Computed values

KTaO3 (space group Pm-3m), +1% uniaxial strain along [110] by DFT-r2SCAN -> theoretical bandgap 2.5 eV; vs observed: unstrained KTaO3 (perovskite, Pm-3m): band gap = 3.6 eV
Zr$_{3}$C$_{2}$N (space group I4/mmm) by DFT-PBEsol -> electrical resistivity at 300 K 15 μΩ-cm
Ni$_{3}$Zn$_{3}$Ge (space group R-3m) by PET-OMat-S (machine-learned potential) -> lowest optical phonon frequency at Γ (imaginary shown as negative) 78.63 cm⁻¹
RuCu$_{3}$Al$_{4}$ (space group P4/mmm) by optB86b-vdW -> E$_{f}$ -0.3 eV per atom
InGa$_{3}$Ge$_{4}$O$_{14}$ (space group R-3m) by DFT-HSE06 -> mass density 6.506 g/cm^3, mean nearest-neighbor separation 1.904 Å, a-axis length 6.741 Å, unit cell dimension c 16.32 Å, mean interatomic distance between indium and its 2 nearest neighbouring atoms 2.199 Å, mean interatomic distance between gallium and its 2 nearest neighbouring atoms 2.014 Å
Cu$_{3}$BiS$_{2}$Te$_{2}$ (space group Cmm2) by PET-OMat-S (machine-learned potential) -> volume 24 A^3/atom
V$_{4}$NbSi$_{4}$ (space group I4/m) by DFT-PBEsol (remark: without LO-TO splitting) -> highest-frequency Γ mode without LO–TO splitting 476 cm⁻¹
Sc$_{4}$Ir$_{3}$ (space group R-3m) by DFT-PBEsol -> electrical resistivity at 300 K 21 μΩ-cm
Y$_{2}$CuAl (space group Fm-3m) by DFT-HSE06 -> stiffness matrix element C44 48.09 GPa, ν$_{VRH}$ 0.254, longitudinal wave velocity of the polycrystalline aggregate 4.952 km/s, aggregate shear-wave velocity V$_{S}$ 2.845 km/s, Debye characteristic temperature from elastic data 330.9 K
layered LiMoO2 (space group R-3m), at 4 GPa by DFT-HSE06 -> electronic DOS in a window of about ±0.2 eV centered on the Fermi energy 0.180 states/eV per atom, ⟨v$_{F}$⟩ 8.459 10⁵ m/s
MoPtAl$_{2}$ (space group P4/mmm), under biaxial strain of -3% in the (001) plane by HSEsol+SOC -> theoretical bandgap 0.0 eV
ZrAuZn2 (space group Fm-3m) by DFT-HSE06 -> lowest optical phonon frequency at Γ (imaginary shown as negative) 95.88 cm⁻¹